When UCrO4 in No. 14 is calculated with PBEsol+U, the net magnetic moment μ is 0.67 μ_B/atom.
When Ti3FeCoZn in No. 139 is calculated with GGA-PBEsol, the net magnetic moment μ is 0.14 μ_B/atom.
When the Co2PtNi (100) surface in No. 139 (5.4 Å film) is calculated with r²SCAN, the net magnetic moment μ is 1.34 μ_B/atom.
When FeZn in No. 123 is calculated with HSE, the net magnetic moment μ is 1.42 μ_B/atom.
When the (100) surface of LaNi9In2 in P4/mbm (8.2 Å film) is calculated with GGA-PBEsol, the net magnetic moment μ is 0.20 μ_B/atom.
We ran DFT-LDA on a 2D form of CrGaSe3 in No. 11 (1 layer) and found that its net magnetic moment μ is 0.60 μ_B/atom.
When Cs2UI4Br2 in No. 139 is calculated with rMS-RPBEl, the net magnetic moment μ is 0.22 μ_B/atom.
When the (110) surface of Pd2NiAu in P4/mmm (3.9 Å film) is calculated with r2SCAN+rVV10 (remark: doubtful: the run may have ended in a false, metastable or unconverged electronic or spin state), the net magnetic moment μ is 0.42 μ_B/atom.
We ran HISS on Co3Ru3Ge2Si in No. 189 (remark: doubtful: the cell isn't fully relaxed) and found that its net magnetic moment μ is 0.95 μ_B/atom.
When FePd6Au5 in No. 65 is calculated with GGA-PBEsol, the net magnetic moment μ is 0.37 μ_B/atom.
We ran GGA-PBEsol on the (0001) surface of MnPt3 in P63/mmc (9.0 Å film) and found that its net magnetic moment μ is 1.04 μ_B/atom.
When a slab cut parallel to the (110) plane of MnCoPtGa (about 8 Å thick, with Fe for the outermost Co) is calculated with HSE, the net magnetic moment μ is 1.63 μ_B/atom.
When the Sr2CoCuP2 (11-20) surface in No. 187 (5.9 Å film) is calculated with HSE12s, the net magnetic moment μ is 0.33 μ_B/atom.
We ran r²SCAN on the (100) surface of FeIr2Rh in I-4m2 (7.5 Å film) and found that its net magnetic moment μ is 1.02 μ_B/atom.
When the (100) surface of Pt5Ni4 in C2/m (8.0 Å film) is calculated with HSE, the net magnetic moment μ is 0.72 μ_B/atom.
We ran GGA-PBEsol on a (100) film of TiCo2Al2 (about 11 Å thick, with Ge for the outermost Al) and found that its net magnetic moment μ is 0.16 μ_B/atom.